First-principles data

r2SCAN run on triclinic HgZn2NpO6 (P-1, No. 2) finished: Np 5f PDOS per atom integrated over occupied states = 3.6, occupied Np 5f band center relative to the valence band maximum = -1.56 eV, O 2p PDOS per atom integrated over occupied states = 4.9, occupied O 2p band center relative to the valence band maximum = -2.74 eV
r2SCAN run on tetragonal Ti2CoIr2PdAl2 (P-4m2, No. 115) finished: logarithmic volume derivative of the magnetic moment = 0.76, bulk modulus (K) = 209 GPa
r2SCAN+U run on BaLaFe2O6 (Fm-3m) finished: mean Ba Bader volume = 19.4 Å³, mean La Bader volume = 18.3 Å³, mean Fe Bader volume = 6.9 Å³, mean O Bader volume = 11.7 Å³
r2SCAN+U+rVV10 shifted to the HSE06 gap run on Ni(SO4)2 (C2/m) finished: long-wavelength index of refraction = 2.42, electronic contribution to the dielectric constant = 5.85, long-wavelength refractive-index anisotropy = 1.380, birefringence at a wavelength of 589 nm = 0.809, threshold energy for direct absorption of 1 per micrometer = 1.93 eV, calculated optical absorption onset relative to E_g = 0.10 eV